ordered Si0.5Ge0.5O2 in No. 1 (+1% biaxial (100) strain at constant perpendicular cell length) was studied in rigid-ion Morse (force field) (remark: doubtful), where its energy relative to the unstrained cell equals 1.235 meV/atom and its mean in-plane stress, positive in tension equals 1.424 GPa.

Within DFT (r2SCAN), Cd2GaLiS4 in No. 121 (+1.5% equibiaxial strain in (001)) is found to have an energy relative to the unstrained cell of 1.401 meV/atom and a mean in-plane stress, positive in tension of 0.647 GPa.

ordered Al0.25Ga0.75P in No. 156 (strained +5.4% in shear between [0001] and [1-100]) was studied in DFT (LDA), where its energy relative to the unstrained cell equals 7.350 meV/atom and its shear stress equals 2.162 GPa.

Within DFT (PBEsol), CuNb3Ru4 in No. 139 (-3.6% equibiaxial strain in (001)) is found to have an energy relative to the unstrained cell of 42.35 meV/atom and a mean in-plane stress, positive in tension of -11.80 GPa.

Within PET-OMAD-S (machine-learned potential), ordered CdSe0.25Te0.75 in No. 6 (-1% equibiaxial strain in (001)) is found to have an energy relative to the unstrained cell of 1.191 meV/atom and a mean in-plane stress, positive in tension of -0.590 GPa.

Within r2SCAN+rVV10, Sn3GeSe4 in Pm (-1.5% uniaxial strain along [010]) is found to have an energy relative to the unstrained cell of 0.952 meV/atom and a uniaxial stress, positive in tension of -0.768 GPa.

Within DFT (PBEsol), As5BGa4 in No. 160 (under uniaxial strain of +1% in the [11-20] direction) is found to have an energy relative to the unstrained cell of 0.664 meV/atom and a uniaxial stress, positive in tension of 1.051 GPa.

As2BiCd2SbSn2 in No. 5 (under uniaxial strain of +2.4% in the [100] direction) was studied in SevenNet-l3i5+D3(BJ) (machine-learned potential), where its energy relative to the unstrained cell equals 1.493 meV/atom and its uniaxial stress, positive in tension equals 0.641 GPa.

Within DFT (LDA), RbMgH2F in P4/mmm (+2.25% uniaxial strain along [110], other dimensions held) is found to have an energy relative to the unstrained cell of 2.199 meV/atom and a uniaxial stress, positive in tension of 2.392 GPa.

SSe2Zn3 in No. 119 (+2.4% equibiaxial strain in (001)) was studied in DFT (r2SCAN), where its energy relative to the unstrained cell equals 6.094 meV/atom and its mean in-plane stress, positive in tension equals 1.884 GPa.

BaMnO6W in No. 149 (under uniaxial strain of +1% in the [11-20] direction) was studied in CHGNet 0.3.0 (machine-learned potential), where its energy relative to the unstrained cell equals 0.381 meV/atom and its uniaxial stress, positive in tension equals 0.845 GPa.

Within MACE-MPA-0 (machine-learned potential), Ru2V in No. 71 (+0.8% equibiaxial strain in (100)) is found to have an energy relative to the unstrained cell of 2.579 meV/atom and a mean in-plane stress, positive in tension of 3.677 GPa.

Within rVV10, AgBS2 in C2/c (-2% biaxial strain in the (001) plane) is found to have an energy relative to the unstrained cell of 4.548 meV/atom and a mean in-plane stress, positive in tension of -1.877 GPa.

Within DFT (PBEsol), HfMg2O6Ti in No. 146 (under uniaxial strain of -0.75% in the [0001] direction) is found to have an energy relative to the unstrained cell of 0.425 meV/atom and a uniaxial stress, positive in tension of -1.685 GPa.

Within DFT (PBEsol), AgBaLaS3 in No. 63 (+3% strain along the [001] axis, no transverse cell relaxation) is found to have an energy relative to the unstrained cell of 5.862 meV/atom and a uniaxial stress, positive in tension of 2.384 GPa.

AlInO3 in No. 160 (under uniaxial strain of +0.5% in the [11-20] direction) was studied in PBEsol+D3(BJ), where its energy relative to the unstrained cell equals 0.166 meV/atom and its uniaxial stress, positive in tension equals 0.961 GPa.

Within PET-OMat-S (machine-learned potential), ScAgCuIn in F-43m (+2% biaxial strain in the (001) plane, other dimensions held) is found to have an energy relative to the unstrained cell of 7.997 meV/atom and a mean in-plane stress, positive in tension of 3.374 GPa.

Br2F2KRb in No. 63 (-1.5% equibiaxial strain in (100)) was studied in DFT (PBEsol), where its energy relative to the unstrained cell equals 2.051 meV/atom and its mean in-plane stress, positive in tension equals -0.911 GPa.

Within DFT (r2SCAN), Ca2InSbO6 in C2/m (-0.8% biaxial strain in the (100) plane) is found to have an energy relative to the unstrained cell of 1.621 meV/atom and a mean in-plane stress, positive in tension of -2.587 GPa.

AlCdCuS3 in No. 8 (+2% equibiaxial strain in (001)) was studied in optB88-vdW, where its energy relative to the unstrained cell equals 4.426 meV/atom and its mean in-plane stress, positive in tension equals 1.635 GPa.

Within DFT (r2SCAN), Cl6KMgP in No. 149 (+2.4% equibiaxial strain in (10-10)) is found to have an energy relative to the unstrained cell of 2.199 meV/atom and a mean in-plane stress, positive in tension of 0.525 GPa.

Within DFT (LDA), AlAs4Ga2In in No. 38 (-3% strain along the [100] axis, no transverse cell relaxation) is found to have an energy relative to the unstrained cell of 8.909 meV/atom and a uniaxial stress, positive in tension of -4.155 GPa.

Within vdW-DF, Mg2NbPd3 in No. 123 (+2% biaxial (100) strain at constant perpendicular cell length) (remark: doubtful) is found to have an energy relative to the unstrained cell of 10.07 meV/atom.

ordered Al1.5Ga0.5O3 in No. 7 (+2% strain along the [010] axis, no transverse cell relaxation) was studied in PET-OMat-S (machine-learned potential), where its energy relative to the unstrained cell equals 4.321 meV/atom and its uniaxial stress, positive in tension equals 7.539 GPa.

S2SeTe2Zn5 in No. 8 (-2% equibiaxial strain in (001)) was studied in DFT (r2SCAN), where its energy relative to the unstrained cell equals 6.010 meV/atom and its mean in-plane stress, positive in tension equals -2.083 GPa.

AuCs2F6Li in No. 139 (strained +2.25% in shear between [110] and [001]) was studied in DFT (r2SCAN), where its energy relative to the unstrained cell equals 0.481 meV/atom and its shear stress equals 0.392 GPa.

periclase (MgO) (under uniaxial strain of +2% in the [001] direction) was studied in DFT (PBEsol), where its energy relative to the unstrained cell equals 2.641 meV/atom and its uniaxial stress, positive in tension equals 4.413 GPa.

AlGa2N3 in No. 156 (+3% strain along the [0001] axis, no transverse cell relaxation) was studied in DFT (r2SCAN), where its energy relative to the unstrained cell equals 12.59 meV/atom and its uniaxial stress, positive in tension equals 12.19 GPa.

In4N3As in P3m1 (-1.2% uniaxial strain along [0001]) was studied in PET-OMat-S (machine-learned potential), where its energy relative to the unstrained cell equals 0.963 meV/atom and its uniaxial stress, positive in tension equals -1.392 GPa.

Within DFT (PBEsol), 2H-Au (under uniaxial strain of +1% in the [11-20] direction) (remark: doubtful: the k-mesh, or the interpolation on it, may be too coarse) is found to have an energy relative to the unstrained cell of 0.719 meV/atom and a uniaxial stress, positive in tension of 1.324 GPa.

Ruddlesden-Popper Ba2O4Sn in No. 139 (under uniaxial strain of +2% in the [110] direction) was studied in DFT (PBEsol), where its energy relative to the unstrained cell equals 2.926 meV/atom and its uniaxial stress, positive in tension equals 2.862 GPa.

AuCaF5 in No. 2 (-1% equibiaxial strain in (001)) was studied in DFT (r2SCAN), where its energy relative to the unstrained cell equals 0.689 meV/atom and its mean in-plane stress, positive in tension equals -0.660 GPa.